{"formula": "strontium trisulfide", "case": "(100)-cut slab, about 13 Å thick", "xc": "HSE", "CBM depth below vacuum [eV]": 3.6}
{"formula": "Sb₂OSTe", "sg": "C2/m, monoclinic", "xc": "SevenNet-0+D3(BJ) (machine-learned potential)", "E_form [eV/atom]": -0.6}
{"formula": "HfZr₃S₄Se₄", "sg": "P3m1, trigonal", "case": "neutral vacancy on the sulfur sublattice (next to 1 Hf and 2 Zr), 36-atom cell, from the pure elements", "xc": "N12", "remark": "doubtful: it includes the strain energy of another functional's geometry", "defect formation enthalpy ΔHf [eV]": 2.8}
{"formula": "AgCuIn₂TeS₃", "sg": "Cm, monoclinic", "xc": "r²SCAN", "calculated electronic band gap [eV]": 0.2}
{"formula": "Ba₂YO₃F", "sg": "P4/nmm, tetragonal", "xc": "r2SCAN+D3(BJ)", "average electron effective mass [m_e]": 0.68}
{"formula": "IrO2", "sg": "P42/mnm", "case": "V substituting for Ir, 1 in 8", "xc": "GGA-PBEsol", "remark": "doubtful", "total spin magnetic moment of the cell [Bohr magnetons]": 0.738}
{"formula": "Ta₄Ir₅", "sg": "I4/mmm, tetragonal", "xc": "HSE", "remark": "doubtful: the cell's symmetry or starting geometry may have kept it from a lower structure", "density of states N(E) averaged over approximately EF ± 0.4 eV [states/eV per atom]": 0.498}
{"formula": "Zn₆AgTi₇O₂₁", "sg": "R3, rhombohedral", "case": "far pair", "xc": "TM", "total spin magnetic moment of the cell [Bohr magnetons]": 2, "maximum site-projected spin moment [Bohr magnetons]": 0.656}
{"formula": "FeCo₅Al₆", "sg": "Cmmm, orthorhombic", "case": "(010) surface plane, 18.0 Å film", "xc": "r²SCAN", "specific surface energy [J m⁻²]": 2.6}
{"formula": "MgIn₆Sn₂", "sg": "P3̄m1, trigonal", "xc": "DFT-LDA", "volume [Å³/atom]": 25}
{"formula": "InGa₄Al₂As₇", "sg": "R3m, rhombohedral", "case": "substitutional tin on the aluminum site (site 2 of 2), 1 in 8", "xc": "r2SCAN+D3(BJ)", "calculated electronic gap between occupied and empty levels [eV]": 0.000}
{"formula": "H₂Cd₂O₃", "case": "nanosheet", "xc": "r2SCAN+D4", "VBM depth below vacuum [eV]": 4.0}